DFT results

We ran DD-RSH-CAM on Ti-site Ge (GeTi) in rutile O2Ti (No. 136) and found that its displacement of Ge from the lattice site in charge state +2 is 0.26 Å.